Calculations on GeCSi6 (space group R3) with GFN1-xTB (tight binding) yield a D(E) averaged from about 0.2 eV below to about 0.2 eV above E$_{F}$ of 0.215 states/eV per atom.

With rigid-ion Morse (force field), we obtain for monoclinic Sn$_{2}$Si$_{3}$O$_{10}$ (space group C2) a bulk modulus K of 50 GPa.

Calculations on monoclinic Co$_{3}$IrGeSi$_{3}$ (space group Pm) (keeping the IrPt$_{3}$GeSi$_{3}$ lattice) with r2SCAN yield a D(E) averaged from about 0.2 eV below to about 0.2 eV above E$_{F}$ of 0.699 states/eV per atom.

With rev-vdW-DF2, we obtain for trigonal ScGe$_{2}$SbTe$_{5}$ (space group P3m1) ((0001)-plane biaxial strain: -2%) an a-axis lattice constant of 4.131 Å, a c-axis lattice parameter of 17.32 Å, a mass density of 6.162 g/cm³, a mean nearest-neighbor separation of 2.909 Å, a minimum first-shell distance around Sb of 2.955 Å and a first-shell Sb bond distance (max.) of 3.264 Å.

With PBE, we obtain for a two-dimensional structure of AsSbSTe$_{2}$ a mean nearest-neighbor separation of 2.826 Å, a z$_{max}$ − z$_{min}$ of the atomic positions of 6.975 Å, an a-axis lattice constant of 4.047 Å and an As-site bond length averaged over the 3 nearest neighbours of 2.587 Å.

Calculations on orthorhombic ZnNiMg (space group Imma) (-1.5% strain applied along the [100] axis) with SevenNet-l3i5 (machine-learned potential) yield a volume per atom of 14.5 A^3/atom.

With PET-MAD-S 1.6+D3(BJ) (machine-learned potential), we obtain for β-quartz GeO$_{2}$ (space group P6$_{2}$22) (remark: without LO-TO splitting) a highest optical phonon frequency at Γ of 1042 cm^-1. As measured, GeO2 (rutile, P42/mnm) has a highest zone-centre phonon of 870 cm⁻¹ (B2g Raman).

With PBE+U, we obtain for Fe6WO12 (space group P1) an a-axis lattice constant of 5.964 Å, a b lattice parameter of 5.967 Å and a c-axis lattice parameter of 5.973 Å.